DFT results

monoclinic OsTlOCl₄ (C2/m) by r2SCAN+rVV10 → calculated VBM–CBM gap 0.12 eV
KErSnI6 (P312) by HSE06 (remark: 4f levels left out) → calculated VBM–CBM gap 3.63 eV
monoclinic InIr₂Ca₈ (C2) by r²SCAN → calculated VBM–CBM gap 0.00 eV
orthorhombic Ga₂NiSr₃ (Pnma) by r²SCAN → calculated VBM–CBM gap 0.00 eV
CaLaNpO6 (P-31c) by HSE06 → calculated VBM–CBM gap 3.02 eV
zinc-blende GaSb (F-43m) by GW (G0W0 from r2SCAN) → calculated VBM–CBM gap 0.92 eV [experimental value: band gap = 0.67 eV (298 K)]
rhombohedral AlAcF₆ (R-3m) by HSE06 → calculated VBM–CBM gap 9.85 eV
monoclinic AgNa₅O₄ (C2/m) by HSE06 → calculated VBM–CBM gap 2.78 eV
tetragonal SnFe₁₃Pr₆ (I4/mcm) by r²SCAN (remark: 4f levels left out) → calculated VBM–CBM gap 0.00 eV
tetragonal Ni₂MgO₄ (I4₁/a) by GW (G0W0 from r2SCAN) → calculated VBM–CBM gap 0.72 eV
LiAgPuF6 (P-31c) by HSE06 → calculated VBM–CBM gap 3.09 eV
triclinic RuHgF₆ (P-1) by r²SCAN → calculated VBM–CBM gap 0.35 eV
monoclinic AuAg₂RbS₂ (C2/m) by r2SCAN+rVV10 → calculated VBM–CBM gap 1.79 eV
rhombohedral AlCuF₆ (R-3) by HSE06 → calculated VBM–CBM gap 3.82 eV
SrZnGaGe2 (I-4m2) by r²SCAN → calculated VBM–CBM gap 0.00 eV
hexagonal Rh₂Se₃O₉ (P6₃/m) by HSE06 → calculated VBM–CBM gap 3.40 eV
trigonal Sc₂LiCs₃Cl₉ (P-3m1) by r2SCAN+rVV10 → calculated VBM–CBM gap 0.00 eV
hexagonal InZrMg (P6₃/mmc) by r²SCAN → calculated VBM–CBM gap 0.00 eV
KTaOBr4 (C2) by HSE06 → calculated VBM–CBM gap 3.24 eV
SrLaAgS3 (C2/m) by HSE06 → calculated VBM–CBM gap 1.86 eV
trigonal Bi₃OBr₇ (P3m1) by r2SCAN+rVV10 → calculated VBM–CBM gap 2.29 eV
triclinic C₁₂H₁₀CuIN₄ (P-1) by HSE06 → calculated VBM–CBM gap 3.34 eV
RbFeIrAs2 (I-4m2) by HSE06 → calculated VBM–CBM gap 0.00 eV
trigonal V₂Ca₄O₉ (P-3c1) by HSE06 → calculated VBM–CBM gap 3.65 eV